Calculated properties

When the (426̄3) twin boundary in WC-type TaN is calculated with r²SCAN (remark: not checked against measurements), the work of separation of the perfect crystal along the grain boundary planes is 6.90 J/m^2.

We ran r²SCAN on the Σ29 (520)[001] symmetric tilt grain boundary in fcc Au (remark: not checked against measurements) and found that its work of separation of the perfect crystal along the grain boundary planes is 2.20 J/m^2.

We ran r²SCAN on the Σ41 (910)[001] symmetric tilt grain boundary in fcc Al (remark: not checked against measurements) and found that its work of separation of the perfect crystal along the grain boundary planes is 2.22 J/m^2.

When the Σ3 (111̄)_1/(1̄1̄5)_2 ATGB (rotation axis [11̄0]) in diamond-cubic Si is calculated with r²SCAN (remark: not checked against measurements), the work of separation of the perfect crystal along the grain boundary planes is 3.40 J/m^2.